At the optB88-vdW level, MgZr2Rh (P4mm) (at 3 GPa) shows a density of states within about 0.2 eV of the Fermi level of 0.500 states/eV per atom and a mean Fermi velocity of 4.027 10⁵ m/s.
At the HISS level, TaVNi6 (Cmmm, no. 65) shows a density of states within about 0.2 eV of the Fermi level of 0.295 states/eV per atom.
At the HSE06 hybrid DFT level, ScTa5 (P-62m, no. 189) shows a density of states within about 0.2 eV of the Fermi level of 0.777 states/eV per atom.
At the WC level, ordered Hf0.75Zr0.25C (P-6m2, no. 187) shows a density of states within about 0.2 eV of the Fermi level of 0.149 states/eV per atom.
According to rev-vdW-DF2, FeCo4Ge3 (P4/mmm, no. 123) has a density of states within about 0.2 eV of the Fermi level of 0.946 states/eV per atom, a spin polarisation near the Fermi level of -49.67 % and a largest spin moment on one atom of 2.727 μB.
According to DFT-LDA, SnGe2 (P-3m1, no. 164) (+0.5% (0001) biaxial strain) has a density of states within about 0.2 eV of the Fermi level of 0.042 states/eV per atom, an energy relative to the unstrained cell of 0.573 meV/atom and a mean in-plane stress, positive in tension of 0.695 GPa.
At the r2SCAN meta-GGA level, Sc2PBi (P6_3/mmc, no. 194) (0.5 GPa) shows a density of states within about 0.2 eV of the Fermi level of 0.433 states/eV per atom.
According to DFT (PBEsol), Cs2NaZnF6 (Fm-3m, no. 225) (4 GPa) (remark: doubtful: the average over energy may be far from the value at the Fermi level itself, and can even change the other way) has a density of states within about 0.2 eV of the Fermi level of 0.968 states/eV per atom.
According to SOGGA11, KRbAuBr3I (Pm, no. 6) has a density of states within about 0.2 eV of the Fermi level of 0.645 states/eV per atom.
According to HSE06 hybrid DFT, Li2NaZnF6 (Fm-3m, no. 225) (remark: doubtful: the average over energy may be far from the value at the Fermi level itself, and can even change the other way) has a density of states within about 0.2 eV of the Fermi level of 0.778 states/eV per atom.
At the r²SCAN+rVV10 level, Hf3TiC2N2 (Pmm2) (on the lattice of Hf3ZrC2N2) shows a density of states within about 0.2 eV of the Fermi level of 0.226 states/eV per atom.
At the rev-vdW-DF2 level, Nb3Pd (Pm-3n, no. 223) shows a density of states within about 0.2 eV of the Fermi level of 1.193 states/eV per atom.
At the r2SCAN meta-GGA level, bcc Ba shows a density of states within about 0.2 eV of the Fermi level of 1.260 states/eV per atom, a mean Fermi velocity of 3.891 10⁵ m/s, a Drude plasma energy (mean over directions) of 2.884 eV and a resistivity times mean free path, ρλ (mean over directions) of 25.77 10⁻¹⁶ Ω m².
At the DFT (PBEsol) level, W2GaC (P6_3/mmc, no. 194) shows a density of states within about 0.2 eV of the Fermi level of 0.531 states/eV per atom.
At the DFT (PBEsol) level, Sr2N2Cl (C2/c, no. 15) (-1% (001) biaxial strain) shows a density of states within about 0.2 eV of the Fermi level of 0.448 states/eV per atom, an energy relative to the unstrained cell of 1.255 meV/atom and a mean in-plane stress, positive in tension of -0.920 GPa.
According to HSE06 hybrid DFT, Ba2SbBr (P4/mmm, no. 123) (in the Sr2SbBr lattice) has a density of states within about 0.2 eV of the Fermi level of 0.052 states/eV per atom.
At the r2SCAN meta-GGA level, TiAs (P6_3/mmc, no. 194) (7.5 GPa) shows a density of states within about 0.2 eV of the Fermi level of 0.408 states/eV per atom.
According to DFT-LDA, Ti2MoGeSi5 (C2, no. 5) has a density of states within about 0.2 eV of the Fermi level of 0.294 states/eV per atom.
At the r2SCAN meta-GGA level, Ti2AlN MAX phase (shear strain of +3.38% between the [0001] and [11-20] directions) shows a density of states within about 0.2 eV of the Fermi level of 0.446 states/eV per atom, an energy relative to the unstrained cell of 6.472 meV/atom and a shear stress of 4.690 GPa.
At the optB86b-vdW level, TlPd5As (P4/mmm) (on the lattice of CdPd5As) shows a density of states within about 0.2 eV of the Fermi level of 0.157 states/eV per atom.
At the DFT (PBEsol) level, HfIrRh2 (P4/mmm, no. 123) (remark: doubtful: the average over energy may be far from the value at the Fermi level itself, and can even change the other way) shows a density of states within about 0.2 eV of the Fermi level of 0.837 states/eV per atom.
According to WC, BaAuSn (P-6m2, no. 187) has a density of states within about 0.2 eV of the Fermi level of 0.426 states/eV per atom and a mean Fermi velocity of 5.213 10⁵ m/s.
According to WC, NiPd2Zn (Fm-3m) has a density of states within about 0.2 eV of the Fermi level of 1.055 states/eV per atom, a mean Fermi velocity of 1.840 10⁵ m/s, a spin polarisation near the Fermi level of -55.93 % and a largest spin moment on one atom of 0.425 μB.
According to HSE06 hybrid DFT, Nb2SiSb3 (P-4m2) has a density of states within about 0.2 eV of the Fermi level of 0.246 states/eV per atom.
According to PBEsol+D3(BJ), ordered Cd0.5Zn0.5PbAs2 (I-4, no. 82) (in the MgZnPb2As4 lattice) has a density of states within about 0.2 eV of the Fermi level of 0.076 states/eV per atom.
At the HSE06 hybrid DFT level, TaMoSe2Te2 (P3m1, no. 156) (-0.8% (0001) biaxial strain) shows a density of states within about 0.2 eV of the Fermi level of 0.378 states/eV per atom.
According to DFT-LDA, Au2In (Cmcm) (on the lattice of Li2In) has a density of states within about 0.2 eV of the Fermi level of 0.244 states/eV per atom.
According to DFT-LDA, Cu4Zn3Al (I4/mmm) has a density of states within about 0.2 eV of the Fermi level of 0.207 states/eV per atom.
According to HSE06 hybrid DFT, YRuIr (Imma) (-1.5% biaxial strain in the (001) plane) has a density of states within about 0.2 eV of the Fermi level of 0.703 states/eV per atom, an energy relative to the unstrained cell of 4.375 meV/atom and a mean in-plane stress, positive in tension of -2.808 GPa.
At the rSCAN level, Rh2ZnGe (Fm-3m, no. 225) shows a density of states within about 0.2 eV of the Fermi level of 0.469 states/eV per atom and a mean Fermi velocity of 4.230 10⁵ m/s.
At the SCAN+rVV10 level, Rh2In3 (P-3m1, no. 164) (-0.8% uniaxial strain parallel to [0001]) shows a density of states within about 0.2 eV of the Fermi level of 0.612 states/eV per atom, an energy relative to the unstrained cell of 1.204 meV/atom and a uniaxial stress, positive in tension of -1.948 GPa.
At the r²SCAN+SOC level, LaPdHgGa2 (I-4m2, no. 119) shows a density of states within about 0.2 eV of the Fermi level of 0.569 states/eV per atom.